DFT results

crystal, space group, system, experimental value, theory, remark, result
BaSrAu3Al4As, P-4m2, 2/2 superlattice, -, DFT-PBEsol, -, electronic DOS in a window of about ±0.4 eV centered on the Fermi energy 0.479 states/eV per atom
HfSiC2, Pmc2_1, -, -, DFT (r2SCAN), -, theoretical band gap 0.56 eV
LaScPd2Ga2, P-3m1, -, -, DFT (r2SCAN), -, a 4.457 Å; unit-cell edge length c 6.995 Å; crystallographic density Dx 7.399 g/cc; mean NN distance 2.757 Å; average nearest-neighbor distance around Ga (CN = 10) 2.926 Å
Ni2Au, P-3m1, -, -, WC, -, electronic DOS in a window of about ±0.4 eV centered on the Fermi energy 1.346 states/eV per atom; spin polarization near EF -65.39 %; largest on-site spin moment 0.603 μ_B
SrAuSn2, Cmcm, -, -, PET-OMAD-S (machine-learned potential), -, atomic volume 26.8 A^3/atom
wurtzite InAs, P63mc, -, "InAs (F-43m): shear modulus = 28 GPa, Young's modulus = 74 GPa", DFT (r2SCAN), -, G_VRH 28.43 GPa; aggregate Young's modulus Y (VRH) 73.25 GPa; elastic modulus C11 99.11 GPa; elastic modulus C12 41.96 GPa; elastic modulus C13 30.22 GPa; elastic modulus C33 115.7 GPa
Hf4Ir3Rh3, Cmmm, 1/1 superlattice, -, DFT (r2SCAN), -, crystallographic density Dx 15.90 g/cc; mean NN distance 2.699 Å; a 4.664 Å; unit cell dimension b 15.34 Å; unit-cell edge length c 4.670 Å; average nearest-neighbor distance around Rh (CN = 14) 2.982 Å
TiAlRu, Pmma, 2 + 2 superlattice, -, DFT-PBEsol, -, average nearest-neighbor distance around Ru (CN = 12) 2.706 Å
TiCo3, I4/mmm, -, -, MGGAC, doubtful, theoretical band gap 0.00 eV
HfTi6In, P-6m2, -, -, hybrid DFT (HSE06), -, electronic DOS in a window of about ±0.4 eV centered on the Fermi energy 0.634 states/eV per atom
BaCaAu6Ga2, P4mm, 1/1 superlattice, -, DFT (r2SCAN), -, enthalpy of formation -0.58 eV/atom
AgCuAuI2Br2, C2, 1/1 superlattice, -, PBEsol+D3(BJ), -, electronic DOS in a window of about ±0.4 eV centered on the Fermi energy 0.823 states/eV per atom